Crystal  Space group  Case  Theory  Remark  Result
GaN(101̄0) carrying 1.0 × 10¹⁴ HCl cm⁻² on a termination of one NH₂ per top Ga and one H per top N  -  removal of one surface atom as NH3(g), surface unit cell of 0.99 nm²  RPBE//r2SCAN+rVV10  not checked against measurements; an upper bound  removal energy (at the easiest site found, with any ligands taken from the surface) -0.05 eV
wurtzite AlN  P63mc  Tc on Al's site, charge -1, spin 5/2, about C3v symmetry, nucleus: Al with 4 N at 1.89 Å, 5.05 Å from the atom with the most spin  PBEsol on HSE06 geometries  -  quadrupole coupling eQVzz/h of ²⁷Al 0.72 MHz; net spin on the atom (in its Voronoi cell) 0.006 electrons
lone Ni adatom at a square-microfaceted A step on Hf(0001)  -  -  transition-state theory on PBEsol  the same calculation in r2SCAN+rVV10 missed its lab check on barriers  rate per path of descending the step by a hop (25 °C) 1.1e-10 s⁻¹; rate per path of descending the step by a hop (100 °C) 3.7e-06 s⁻¹; rate per path of descending the step by a hop (250 °C) 0.52 s⁻¹; rate per path of descending the step by a hop (400 °C) 370 s⁻¹
hexagonal La₂O₃(0001), originally bare, after O-to-F substitution of 7.5 O per nm² at 2 F per replaced O  -  surface unit cell of 1.20 nm²  r2SCAN+rVV10  a rebuilt layer, which a real surface needn't reach; from a provisional projection  mean F-La ICOHP (added F bonded to 4 La, with at least one of those over 0.6 Å above it) -2.35 eV; mean F-La bond order ICOBI (added F bonded to 4 La, with at least one of those over 0.6 Å above it) 0.25
O vacancy near the SiO₂/strained-Si₀.₇₅Ge₀.₂₅(110) interface, strain set by Si  -  2.6 Å deep in the a-SiO₂ layer measured from interface 2, bonded to 2 Si  TASK  one site in one model; one charge is only metastable; the carrier is trapped on other atoms nearby; its rebonding leaves an atom further out short of a bond; the same calculation in HSE06 missed its lab check  transition level above valence band of Si0.75Ge0.25 (+2/+1) -0.24 eV; transition level above valence band of Si0.75Ge0.25 (+1/0) -1.65 eV
amorphous indium zinc oxide with an atomic In:Zn ratio of 5:1  -  O atom (bonded to 3 In and 1 Zn at 2.07 to 2.19 Å), pristine structure from quench run 4  r²SCAN  such values missed their lab check; a learned potential made the glass  quadrupole coupling C_Q of ¹⁷O 1.88 MHz; field-gradient asymmetry η 0.72
CdTe (cadmium telluride)  -  complex formed by substitutional P on the Te site and substitutional Cl on the Te site, charge 0, atom: Cd with 1 P at 2.47 Å and 2 Te at 2.83 Å, 2.5 Å from the defect  r²SCAN  -  Bader charge of Cd (ground state) 0.59 e; change in the Bader charge of Cd (from the perfect crystal) -0.01 e
WO3  P21/c  Rh on W's site  r2SCAN with HSE06 band edges  -  zero phonon line (electron capture at charge 0) 1.81 eV; relaxation energy (electron capture at charge 0) 0.68 eV; mean phonon energy (electron capture at charge 0) 78 meV; lower bound on the Huang Rhys factor (electron capture at charge 0) 8.7; classical barrier to nonradiative capture (electron capture at charge 0) 0.47 eV; emission width at 300 K (electron capture at charge 0) 0.57 eV
Al₂O₃ on (0001) 4H-SiC  -  Al atom (bonded to 3 O at 1.83 to 1.84 Å and 1 Al at 2.74 Å; 1.6 Å from the defect's centre; 4.3 Å into the amorphous Al2O3 from the interface at the Si face (0001) of 4H-SiC) at an O vacancy (charge 0; 2.9 Å into the amorphous Al2O3 from the interface at the Si face (0001) of 4H-SiC) in a stack  HSE06 ΔSCF  atoms' shifts narrowly missed their lab check; one small model of the interface; the frozen core made Al's shifts 12% off in test molecules  core-level Al 2p binding-energy shift (relative to the mean line inside the amorphous Al2O3 without the defect) -1.11 eV
amorphous Si₂N₂O surface with 1.7 NH₂/nm², 3.4 OH/nm² and 3.4 NH/nm²  -  etch step (*NH)(*O)Si(OH)2 + H2O(g) + H2O(g) → (*O)Si(OH)3 + *NH2 + H2O(g) (H2O breaking the Si-N back bond, with a second H2O as the proton's relay; once the site has reacted with 1 H2O), Si site with initial Si-O bond lengths of 1.62, 1.63 and 1.66 Å and Si-N of 1.71 Å, cleavage of the 1.71 Å bond, 1.18 nm² surface cell  RPBE//r2SCAN+rVV10  not checked against measurements; its edge-sharing tetrahedra may be unusually reactive; one patch of a glass that a learned potential made; one site of one small amorphous model; the surface is metastable, as it has a lower form  reaction energy (from the separated reactants to the separated products) 1.24 eV; reaction energy (from the separated reactants to the adsorbed products, before desorption) 1.05 eV; desorption energy of the gaseous product 0.20 eV
aqueous-phase Si–O bond cleavage by H2O, aided by NH₃, in the SiO_xN_y model cluster Si(NH₂)(OH)₂-OSiH₃  -  extra explicit waters: 3, etchant: 1 M, mechanism: associative, path: alternative to the lowest found  ωB97M-V/C-PCM//B3LYP-D4  this method missed its lab check  Gibbs energy barrier at 25 °C (largest rise from the reactants or any minimum reached first) 65.9 kJ/mol
orthorhombic (Pca2_1) Hf₀.₅Zr₀.₅O₂(001) ferroelectric capacitor with Ti-terminated TiN(111) electrodes at zero bias  -  8 cation planes thick, ordered alloy, rock-salt TiN strained to fit the film, abrupt single-domain model, polarization counted from cubic fluorite, with W in place of all the outermost cations and 1 O added for each outermost cation at its top interface, polarized away from the top interface  r2SCAN+rVV10  not checked against measurements; the film became distorted at an interface; the reference film became distorted at an interface  shift of the top interface's electron barrier from the stoichiometric interface's 1.27 eV
cubic ordered Ga₀.₇₅Al₀.₂₅P  P4̄3m  substitutional Re on the Ga site, ordered phase of the alloy  r²SCAN  -  distance from the Re atom to its nearest neighbour, P (charge -1) 2.31 Å; displacement of the Re atom from the lattice site (charge -1) 0.09 Å
anatase TiO2 with 1 Al for Ti and 1 V for Ti in 16 formula units  -  lowest arrangement found, stress-free, space group Pm, the ideal anatase cell's axes a ≤ b, single domain at 0 K and fixed strain  r2SCAN+rVV10 with PBEsol's Born charges and ε∞  this method missed its lab check; the cell is polar, so this may be a frozen ferroelectric's response  lowest principal static permittivity 29.0; middle principal static permittivity 49.2; highest principal static permittivity 88.5
cubic yttrium oxide  -  complex formed by the Y vacancy and substitutional Zr on the Y site, charge -1, spin 1/2, on the Y site with 6 O at a mean 2.28 Å and the Y site with 6 O at a mean 2.28 Å, about C1 symmetry, nucleus: O with 3 Y at 2.15 to 2.20 Å, 3.19 Å from the atom with the most spin  PBEsol on HSE06 geometries  this charge is never the stable one  isotropic ¹⁷O hyperfine coupling a -3.30 MHz; axial ¹⁷O hyperfine coupling b (A∥ = a + 2b) -10.7 MHz; quadrupole coupling eQVzz/h of ¹⁷O -2.07 MHz; net spin on the atom (in its Voronoi cell) 0.075 electrons
amorphous Al2SiO5  -  one Ne atom, at one cell's bottleneck, in a ring of 3 Al, 3 Si and 6 O atoms, centred 1.69 Å from the nearest atom of the undisturbed glass, closest contact Ne to O 2.36 Å  r2SCAN+rVV10  not checked against measurements; a learned potential made the glass  barrier to permeation (highest point of the easiest path through the glass, relative to the free gas) 1.11 eV; barrier to diffusion (highest point of the easiest path through the glass, relative to the lowest site) 1.17 eV; zero-point correction to the barrier to permeation 0.04 eV